monoclinic IrCo$_{3}$Ge$_{4}$ in C2/m, No. 12 by r2SCAN => density of states within about 0.2 eV of the Fermi level 0.500 states/eV per atom, shear modulus (Hill average) 83.71 GPa, Young's modulus (Hill average) 213.8 GPa, Poisson's ratio (Hill average) 0.277, longitudinal speed of sound in a polycrystal 5.223 km/s, transverse speed of sound in a polycrystal 2.901 km/s
monoclinic AlGa$_{5}$P$_{2}$Sb$_{4}$ in C2, No. 5 by PET-MAD-S 1.6 (machine-learned potential) (remark: without LO-TO splitting) => top optical phonon 396 cm-1
rhombohedral SbInF$_{6}$ in R$\bar{3}$, No. 148, -2.25% biaxial (0001) strain at constant perpendicular cell length by sX-LDA => calculated smallest direct gap 4.659 eV
rhombohedral WLi$_{6}$O$_{6}$ in R$\bar{3}$, No. 148 by PET-MAD-S 1.6 (machine-learned potential) => volume 9.4 Å³/atom
Pb2CaB2Se6 in C2/m by N12 => volume 26.8 Å³/atom
tetragonal Sr$_{2}$Ba$_{2}$SiGe in P$\bar{4}$m2, No. 115 by PBEsol => volume 38.6 Å³/atom
tetragonal ScZn$_{2}$LiO$_{4}$ in I$\bar{4}$, No. 82 by r2SCAN => energy relative to the I-42m order -0.749 meV/atom
trigonal AlNiTlF$_{6}$ in P312, No. 149, (0001)-plane biaxial strain: +1.2% by mBJ => mean electron mass 6.21 m_e
trigonal PtNiF$_{6}$ in P312, No. 149 by r²SCAN-L (remark: doubtful) => hole mass (harmonic mean over directions) 2.634 m_e
Tl2SeCl4Br2 in I4/mmm, -1.5% biaxial strain in the (001) plane by DSH => calculated smallest direct gap 3.881 eV
monoclinic TaYO$_{4}$ in P2$_{1}$, No. 4 by PBEsol => lowest optical phonon at the zone centre (negative if imaginary) 123.8 cm⁻¹, mean electronic relative permittivity 5.315, long-wavelength refractive index (mean over directions) 2.305
tetragonal MoHf$_{4}$Si$_{3}$ in I4/mcm, No. 140, (110)-plane biaxial strain: +0.8% by SevenNet-0 (machine-learned potential) => volume 17.4 Å³/atom
tetragonal Cu$_{2}$Pt$_{3}$Fe in P4/mmm, No. 123 by PBEsol => energy of formation -0.13 eV/atom
cubic Ru$_{2}$CoSb in Fm$\bar{3}$m, No. 225, +3% biaxial (111) strain at constant perpendicular cell length by rVV10 => density of states within about 0.2 eV of the Fermi level 1.117 states/eV per atom, mean Fermi velocity 2.063 10⁵ m/s, spin polarisation near the Fermi level -28.96 %, largest spin moment on one atom 1.861 μB, magnetocrystalline anisotropy (positive for an easy axis) -0.040 meV/atom, magnetocrystalline anisotropy per volume (positive for an easy axis) -0.400 MJ/m³
monoclinic Pd$_{2}$Mn in C2/m, No. 12 by r2SCAN => density of states within about 0.2 eV of the Fermi level 0.388 states/eV per atom, largest spin moment on one atom 4.167 μB; vs experiment: Pd2Mn (orthorhombic, Pnma): ordered moment 4 μB (powder, for Mn, sample with 32 at% Mn, neutron diffraction)
tetragonal K$_{2}$Mg$_{2}$SbBi in P4mm, No. 99 by HSE06 => bulk modulus 23 GPa
monoclinic Mo$_{2}$W$_{2}$S$_{2}$Te$_{5}$Se in Cm, No. 8, (001)-plane biaxial strain: -1.5% by rMS-RPBEl => calculated smallest direct gap 1.137 eV
triclinic C$_{20}$H$_{17}$ClN$_{2}$O$_{4}$ in P1, No. 1, at a pressure of 1.5 GPa by rVV10 (remark: doubtful) => mean electron mass 5.47 m_e
C5FeO5 in C2/c, at 1.5 GPa by rVV10 => calculated band gap 3.27 eV
rhombohedral Cu$_{3}$NiCo$_{4}$ in R$\bar{3}$m, No. 166, (10$\bar{1}$0)-plane biaxial strain: +1% by EAM (force field) => volume 11.5 Å³/atom
monoclinic CuAg$_{2}$Co$_{3}$ in C2/m, No. 12 by r2SCAN => calculated band gap 0.00 eV
orthorhombic RhV in Cmmm, No. 65, ε_[010] = -2.25%, uniaxial by LDA => density of states within about 0.2 eV of the Fermi level 0.857 states/eV per atom, mean Fermi velocity 2.636 10⁵ m/s
monoclinic Ag$_{2}$Te$_{2}$Se in C2/m, No. 12 by PBEsol => calculated band gap 0.00 eV
Zn2InSb2 in Fmm2 by r2SCAN => density of states within about 0.2 eV of the Fermi level 0.285 states/eV per atom, energy relative to the P-3m1 structure 53.98 meV/atom